{"formula": "rutile TiO2", "sg": "P42/mnm", "case": "Hg on Ti's site, net spin 1 μB at charge +1 and 0 μB at charge 0", "xc": "DFT (r2SCAN)", "remark": "one charge is never the lowest (negative U); depends on the cell's size; this method missed its lab check", "charge-state transition level (1+/0) referenced to the VBM [eV]": 0.36, "donor ionization energy (1+/0) [eV]": 1.86}